Calculated properties

r²SCAN+rVV10 run on bare C54-TiSi2(001), bis(cyclopentadienyl)dihydridomolybdenum adsorbed, 1.57 nm² cell (remark: the adsorbed molecule has a nearly broken bond; the slab has a lower form) finished: dipole moment change per cell upon adsorption (positive end outward = positive) = 0.19 e Å, adsorption-induced change in work function, ΔW = -0.25 eV, shift in the adsorption energy due to zero-point vibrations = -0.06 eV, adsorption entropy from harmonic vibrational frequencies at 250 °C and 1 bar = -194 J/(mol K)
r²SCAN+rVV10 run on Mo(CO)5* on a-SiO2 (4.1 OH/nm², formed via Mo(CO)6 → Mo(CO)5* + CO), H2 adsorbed, 1.45 nm² of surface per supercell (remark: one patch of a glass that a learned potential made; the slab has a lower form) finished: dipole moment change per cell upon adsorption (positive end outward = positive) = -0.13 e Å, shift in the adsorption energy due to zero-point vibrations = 0.03 eV, adsorption entropy from harmonic vibrational frequencies at 250 °C and 1 bar = -44 J/(mol K)
r²SCAN+rVV10 run on amorphous Al2O3 with 7.2 OH per nm², trimethylaluminium adsorbed, 1.11 nm² cell (remark: includes a surface proton's move; one patch of a glass that a learned potential made; the slab has a lower form) finished: dipole moment change per cell upon adsorption (positive end outward = positive) = -0.42 e Å, shift in the adsorption energy due to zero-point vibrations = 0.12 eV, adsorption entropy from harmonic vibrational frequencies at 250 °C and 1 bar = -200 J/(mol K)
r²SCAN+rVV10 run on bare W(110) surface, tetrakis(dimethylamido)hafnium adsorbed, 1.13 nm² of surface per supercell finished: dipole moment change per cell upon adsorption (positive end outward = positive) = 1.14 e Å, adsorption-induced change in work function, ΔW = -1.82 eV, shift in the adsorption energy due to zero-point vibrations = 0.04 eV, adsorption entropy from harmonic vibrational frequencies at 250 °C and 1 bar = -305 J/(mol K)
r²SCAN+rVV10 run on clean (110) surface of RuO2, aniline adsorbed, 1.18 nm² of surface per supercell (remark: r2SCAN+rVV10's magnetism here may be an artefact) finished: dipole moment change per cell upon adsorption (positive end outward = positive) = 0.65 e Å, adsorption-induced change in work function, ΔW = -0.99 eV, shift in the adsorption energy due to zero-point vibrations = 0.09 eV, adsorption entropy from harmonic vibrational frequencies at 250 °C and 1 bar = -201 J/(mol K)
r²SCAN+rVV10 run on bare Ru(0001), H2O adsorbed on a full inhibitor layer of butylamine (bound by BuNH2 → C4H10N* + ½ H2; 2.5 per nm²), 1.57 nm² cell finished: dipole moment change per cell upon adsorption (positive end outward = positive) = -0.01 e Å, adsorption-induced change in work function, ΔW = 0.01 eV, shift in the adsorption energy due to zero-point vibrations = 0.05 eV, adsorption entropy from harmonic vibrational frequencies at 250 °C and 1 bar = -125 J/(mol K)
r²SCAN+rVV10 run on bare Mo(110) surface, CF3C2H4SH adsorbed, 1.12 nm² of surface per supercell finished: dipole moment change per cell upon adsorption (positive end outward = positive) = 0.26 e Å, adsorption-induced change in work function, ΔW = -0.44 eV, shift in the adsorption energy due to zero-point vibrations = 0.03 eV, adsorption entropy from harmonic vibrational frequencies at 250 °C and 1 bar = -200 J/(mol K)
r²SCAN+rVV10 run on bare Co(0001) surface, MoO2Br2 adsorbed, 0.84 nm² of surface per supercell (remark: the adsorbed molecule has a nearly broken bond) finished: dipole moment change per cell upon adsorption (positive end outward = positive) = 0.05 e Å, adsorption-induced change in work function, ΔW = -0.11 eV, shift in the adsorption energy due to zero-point vibrations = -0.01 eV, adsorption entropy from harmonic vibrational frequencies at 250 °C and 1 bar = -182 J/(mol K)
r²SCAN+rVV10 run on amorphous TiO2 with 4.1 OH/nm², H2O adsorbed on a full inhibitor layer of trimethoxy(propyl)silane (bound by Si(nPr)(OMe)3 + H* → SiC5H13O2* + CH4O; 2.0 per nm²), 1.46 nm² of surface per supercell (remark: one patch of a glass that a learned potential made; the reference surface relaxed to a lower form) finished: dipole moment change per cell upon adsorption (positive end outward = positive) = 0.11 e Å, shift in the adsorption energy due to zero-point vibrations = 0.11 eV, adsorption entropy from harmonic vibrational frequencies at 250 °C and 1 bar = -146 J/(mol K)
r²SCAN+rVV10 run on bare cubic TaN(100), distorted, methoxo(methyl)bis(methylcyclopentadienyl)hafnium adsorbed, 1.54 nm² cell (remark: a structure isn't fully relaxed; its electronic state is in doubt; the ideal slab's distortion is peculiar to this cell) finished: dipole moment change per cell upon adsorption (positive end outward = positive) = 0.58 e Å, adsorption-induced change in work function, ΔW = -0.77 eV, shift in the adsorption energy due to zero-point vibrations = 0.06 eV, adsorption entropy from harmonic vibrational frequencies at 250 °C and 1 bar = -261 J/(mol K)
r²SCAN+rVV10 run on O-terminated TiN(111) with 1 ML O on the sites of the next N layer and H on 1/3 of the O atoms, tetrakis(dimethylamido)hafnium adsorbed, 0.93 nm² of surface per supercell (remark: a lower, reacted state exists) finished: dipole moment change per cell upon adsorption (positive end outward = positive) = 0.01 e Å, adsorption-induced change in work function, ΔW = -0.02 eV, shift in the adsorption energy due to zero-point vibrations = 0.02 eV, adsorption entropy from harmonic vibrational frequencies at 250 °C and 1 bar = -199 J/(mol K)
r²SCAN+rVV10 run on amorphous HfO2 with 6.7 OH per nm², phenylphosphonic acid adsorbed, 1.19 nm² cell (remark: one patch of a glass that a learned potential made) finished: dipole moment change per cell upon adsorption (positive end outward = positive) = -0.02 e Å, shift in the adsorption energy due to zero-point vibrations = 0.04 eV, adsorption entropy from harmonic vibrational frequencies at 250 °C and 1 bar = -231 J/(mol K)